Compound & Space group & Case & Theory & Remark & Result \\
\hline
AgAlCd$_{2}$Te$_{4}$ & I$\bar{4}$2m & - & DFT (LDA) & - & conduction-band effective mass 0.07 m₀ \\
Cs$_{2}$CuF$_{6}$Rb & Fm$\bar{3}$m & - & MACE-MPA-0 (machine-learned potential) & - & volume per atom 20.1 Å³ per atom \\
Co$_{2}$Ni$_{2}$Ru$_{3}$ & R$\bar{3}$m & - & MACE-MPA-0 (machine-learned potential) & - & Voigt–Reuss–Hill shear modulus 126.9 GPa; isotropic Young's modulus in the Voigt–Reuss–Hill (VRH) scheme 322.3 GPa; elastic stiffness coefficient c$_{11}$ 438.0 GPa; elastic stiffness coefficient c$_{12}$ 159.1 GPa; elastic stiffness coefficient c$_{13}$ 121.3 GPa; elastic stiffness coefficient c$_{33}$ 422.1 GPa \\
AlCsHgP$_{2}$ & C2/m & - & DFT-r2SCAN & - & conduction-band effective mass 0.25 m₀ \\
Al$_{5}$In$_{2}$P$_{5}$Sb$_{2}$ & R3m & -1.5% strain applied along the [11$\bar{2}$0] axis & DFT-r2SCAN & - & calculated E$_{g}$ (direct) 0.717 eV \\
AgCu$_{3}$S$_{8}$Si$_{2}$Zn$_{2}$ & C2 & - & DFT-PBEsol & - & enthalpy of formation -0.55 eV atom⁻¹ \\
Cu$_{9}$Ni & Cm & -3% strain applied along the [001] axis & DFT-r2SCAN & - & D(E) averaged from about 0.2 eV below to about 0.2 eV above E$_{F}$ 0.356 states/eV per atom; total energy per atom referenced to zero strain 4.196 meV per atom; longitudinal stress in uniaxial tension (+) or compression (−) -3.625 GPa \\
LuOSi & R$\bar{3}$m & +1.12% [11$\bar{2}$0]/[1$\bar{1}$00] shear strain & DFT-HSE06 & doubtful & conduction-band effective mass 0.26 m₀ \\
Se$_{6}$Sn$_{2}$Zr & P$\bar{3}$m1 & - & r²SCAN+rVV10 & - & conduction-band effective mass 0.46 m₀ \\
AsIn$_{4}$P$_{3}$ & R3m & - & GW (G0W0 from r²SCAN) & - & calculated E$_{g}$ (direct) 0.963 eV \\
AgAu$_{5}$P & P4/mmm & - & DFT-PBEsol & - & enthalpy of formation 0.06 eV atom⁻¹ \\
La2In2SeS5 & Cm & on the lattice of Y2In2SeS5 & B1WC & - & calculated E$_{gap}$ 1.66 eV \\
Ag$_{5}$AsSc & P4/mmm & +1% biaxial strain parallel to (001) & DFT-r2SCAN & - & D(E) averaged from about 0.2 eV below to about 0.2 eV above E$_{F}$ 0.486 states/eV per atom; total energy per atom referenced to zero strain 0.642 meV per atom; average of the two in-plane principal stresses (tension taken as positive) 0.583 GPa \\
Fe$_{2}$NiRh$_{5}$ & I4/mmm & - & MACE-MPA-0 (machine-learned potential) & - & B$_{0}$ 221 GPa \\
Al$_{4}$GaIr$_{5}$ & P4/mmm & - & DFT-PBEsol & - & enthalpy of formation -0.82 eV atom⁻¹ \\
C$_{2}$HCl$_{5}$ & Pnma & +2.4% strain applied along the [001] axis & MACE-MPA-0+D3(BJ) (machine-learned potential) & - & volume per atom 22.0 Å³ per atom \\
Zr2Ni4GaSb & P-3m1 & +2% uniaxial strain along [1-100], other dimensions held & MACE-MPA-0 (machine-learned potential) & - & total energy per atom referenced to zero strain 4.713 meV per atom; longitudinal stress in uniaxial tension (+) or compression (−) 4.800 GPa \\
Cl$_{2}$GaI$_{2}$Y & P$\bar{1}$ & +2% biaxial strain parallel to (001) & rVV10 & doubtful & conduction-band effective mass 1.38 m₀ \\
Bi$_{3}$SSbTe$_{5}$ & R3m & - & HSE06+D3(BJ) & - & calculated E$_{g}$ (direct) 0.799 eV \\
Zn2GaAl & C2/m & - & DFT-PBEsol & without LO-TO splitting & highest phonon wavenumber at q = 0 (without LO–TO splitting) 256 cm-1 \\
KPF6 & R-3 & - & DFT-PBEsol & - & conduction-band effective mass 0.62 m₀ \\
C$_{6}$H$_{6}$FNO & P2$_{1}$ & - & HSE06+D3(BJ) & - & calculated E$_{g}$ (direct) 5.011 eV \\
Cd$_{2}$MoZn$_{4}$ & I4/mmm & - & DFT-r2SCAN & - & elastic stiffness coefficient c$_{44}$ 63.73 GPa; Poisson's ratio (Hill) 0.295; longitudinal wave velocity of the polycrystalline aggregate 4.496 km/s; polycrystalline transverse sound velocity 2.422 km/s; Debye temperature from elastic wave velocities 308.6 K \\
MgN$_{2}$Ti & I4$_{1}$/amd & - & PET-MAD-S 1.6 (machine-learned potential) & - & Voigt–Reuss–Hill shear modulus 168.2 GPa; isotropic Young's modulus in the Voigt–Reuss–Hill (VRH) scheme 395.2 GPa; elastic stiffness coefficient c$_{11}$ 419.2 GPa; elastic stiffness coefficient c$_{12}$ 116.5 GPa; elastic stiffness coefficient c$_{13}$ 105.1 GPa; elastic stiffness coefficient c$_{33}$ 340.4 GPa \\